Computed values

| compound | system | method | remark | bond length C-H [Å] | bond length C-C [Å] | height above the adsorbate-free surface's top heavy atom [Å] |
|---|---|---|---|---|---|---|
| hydroxylated monoclinic HfO2(-111), with 2.3 terminal OH and 2.3 bridging OH per nm² | C atom (in C9H23HfN3; bonded to 3 H and C; one of 3 alike) of the adsorbed product of the step O-Hf(NEtMe)3* + O → O-Hf(NEtMe)2(NMeCHMe)* + OH (earlier: Hf(NEtMe)4 binds at O-H and loses NEtMe as HNEtMe), coverage 0.76 per nm² | r2SCAN+rVV10 | the product may have lower forms | 1.09 | 1.52 | 1.7 |